DFT results

rev-vdW-DF2 run on bare MgO(100), ordered monolayer of the alcohol C10H5F17O (R-OH → RO* + H*, R = 1H,1H,2H,2H-perfluorodecyl, H* on a surface anion), 2.84 molecules per nm², 1 per cell (remark: not checked against measurements; protons moved, so the layer isn't quite the equation's product) finished: reaction energy per molecule (from the uncoated surface and the gas, negative if favourable) = -1.34 eV, reaction energy per area (from the uncoated surface and the gas, negative if favourable) = -3.8 eV/nm²
DD-r²SCAN run on monoclinic HfO₂, yttrium atom occupying a hafnium lattice site adjacent to a vacant oxygen site (Y_Hf–Va_O), lowest-energy configuration for each charge state (remark: its two charges lie on unlike sites or axes; not checked against measurements) finished: transition level above valence band (0/-1) = 5.04 eV, pressure coefficient of the transition level's height above the valence band (0/-1) = 4 meV/GPa, pressure coefficient of the transition level's depth below the conduction band (0/-1) = 4 meV/GPa
r²SCAN ΔSCF on r²SCAN+rVV10 geometries run on hydroxylated α-Al2O3(0001), with 15.3 bridging OH per nm², C atom (in a molecule with no bond to the surface; bonded to H and 2 C; one of 3 alike) of intact adsorbed Ir(acac)3, coverage 0.73 per nm² (remark: not checked against measurements) finished: core-level C 1s binding-energy shift (relative to C bonded to H and 2 C in gaseous Ir(acac)3) = -0.49 eV, initial-state part of the C 1s shift (relative to C bonded to H and 2 C in gaseous Ir(acac)3) = 0.07 eV, final-state (screening) part of the C 1s shift (relative to C bonded to H and 2 C in gaseous Ir(acac)3) = -0.56 eV
TASK on r²SCAN geometries run on ZnSe (space group F-43m) doped with N to 1.4×10²¹ cm⁻³ (6.25% substitution of Se), neutral dopants on a regular lattice, r2SCAN cell of the dopant-free crystal, SOC off (remark: not checked against measurements) finished: Fermi level below the valence band edge (undoped host with as many holes in rigid bands) = 0.228 eV, density of states at the Fermi level (undoped host with as many holes in rigid bands) = 9.3e+21 per eV per cm³
HSE06 run on MgAl₂O₄ spinel, gold atom occupying a magnesium lattice site (Au_Mg) finished: distance from the Au atom to its nearest neighbour, O (charge -1) = 2.14 Å, displacement of the Au atom from the lattice site (charge -1) = 0.02 Å
HSE06-D3(BJ)//r²SCAN+rVV10 run on Si₀.₅Ge₀.₅(100)(2×1) with two H per dimer (one on each atom), etch step (*GeH)(*Si)2Si(OH) + H2O(g) + H2O(g) → (*GeH)(*Si)Si(OH)2 + *SiH + H2O(g) (H2O breaking the Si-Si back bond, with a second H2O as the proton's relay), initial coordination shell of Si: O at 1.66 Å, two Si at 2.35 and 2.36 Å, Ge at 2.47 Å, rupture of the 2.36 Å bond, supercell area 1.22 nm² (remark: not checked against measurements; one random arrangement of the alloy) finished: co-adsorption energy of both molecules before reaction (negative if bound) = -0.90 eV, reaction energy (from the separated reactants to the separated products) = -0.31 eV, reaction energy (from the separated reactants to the adsorbed products, before desorption) = -0.68 eV, desorption energy of the gaseous product = 0.37 eV
r²SCAN + T-matrix run on zincblende SiC, iron at an interstitial site (Feᵢ), neutral defect with 2 unpaired electrons (remark: not checked against measurements; leaves out scattering by the defect's spin or reorientation) finished: lowest resonant phonon-scattering frequency (sharp or broad, from the scattering phase shifts) = 4.4 THz
ωB97M-V//ωB97X-D3(BJ) run on reaction W(CH₃)₆(g) + SiH₃N(CH₃)₂(g) → W(N(CH₃)₂)(CH₃)₅(g) + SiH₃CH₃(g) (ligand exchange) finished: Eckart tunneling factor at the highest transition state (100 °C) = 1.1, Eckart tunneling factor at the highest transition state (200 °C) = 1, Eckart tunneling factor at the highest transition state (300 °C) = 1, Eckart tunneling factor at the highest transition state (400 °C) = 1